Task: estimate the PET-OMat-S (machine-learned potential) result for Al₄CuHg in P4/mmm (remark: doubtful: the cell and its end members may not have kept one structure).
Answer: mixing energy relative to HgAl₂ and CuAl₂ in the Fm-3m structure -13.24 meV per atom

Q: What does DFT-PBEsol give for CN₅Ti₆ in P-3m1?
A: The incompressibility is 295 GPa.

Q: What does PET-MAD-S 1.6 (machine-learned potential) give for MgPtScZn in F-43m?
A: The formation energy per atom is -0.78 eV per atom.

Q: What does HISS+SOC give for TlSe-type GaInTe₂ in I4/mcm (at p = 2 GPa)?
A: The volume is 28.6 A^3/atom.

Q: What does SevenNet-0 (machine-learned potential) give for AgF₆KPb in P312 (remark: without LO-TO splitting)?
A: The highest Γ-point phonon frequency is 409 1/cm.

Q: What does vdW-DF3-opt2 give for O₄W₂Zn in Fd-3m?
A: The calculated E_gap is 0.00 eV.

Task: estimate the DFT-HSE06 result for InMgScSi in Pmmm.
Answer: formation energy per atom -0.31 eV per atom

Q: What does r2SCAN+rVV10 give for Bi₂GeTe₄ in R-3m (-3.6% strain along [1-100], no Poisson relaxation)?
A: The average nearest-neighbour interatomic distance is 2.979 angstrom, the smallest first-neighbour distance of tellurium is 2.937 angstrom and the longest Te–neighbour distance in the first coordination sphere is 3.243 angstrom.

Task: estimate the DFT-PBEsol result for Mo₃TaW₂ in P2/m (at the lattice parameters of Ti₂TaMo₃).
Answer: DOS near E_F (about ±0.2 eV) 0.426 states/eV per atom, orientationally averaged unscreened plasma frequency 7.312 eV and mean ρ_0 × λ over crystal directions 8.127 10⁻¹⁶ Ω m²

Task: estimate the DFT-HSE06 result for CdHgSe₃TeZn₂ in Cm.
Answer: calculated density 6.103 g/cm3, average nearest-neighbour interatomic distance 2.557 angstrom, cell parameter a 8.471 angstrom, b-axis lattice constant 8.531 angstrom, lattice constant c 6.087 angstrom and interaxial angle β in the conventional cell 90.02 deg

Task: estimate the DFT-r2SCAN result for Ca₃PbS₈Sr₃ in R-3m.
Answer: formation energy per atom -2.00 eV per atom

Q: What does DFT-r2SCAN give for GdGe₂MgPt in I-4m2?
A: The second-order elastic constant C13 is 72.97 GPa, the second-order elastic constant C33 is 188.3 GPa, the second-order elastic constant C44 is 65.60 GPa, the largest atomic spin magnetic moment is 7.087 μB, the Poisson's ratio (Voigt–Reuss–Hill average) is 0.269 and the longitudinal sound velocity v_l (polycrystalline) is 4.452 km/s.

Q: What does DFT-r2SCAN give for HfSnPtSe5S in P1 (remark: doubtful)?
A: The electron effective mass m* is 0.72 m₀.

Task: estimate the HSE06+D3 result for At₂Zn in P-3m1.
Answer: volume 35.6 A^3/atom

Q: What does DFT-PBEsol give for GaTi in Pnma?
A: The volume is 15.3 A^3/atom.

Task: estimate the DFT-r2SCAN result for AuPd₂ in Immm.
Answer: cell parameter a 2.814 angstrom, b-axis lattice constant 3.976 angstrom, lattice constant c 8.450 angstrom, calculated density 14.39 g/cm3 and average nearest-neighbour interatomic distance 2.806 angstrom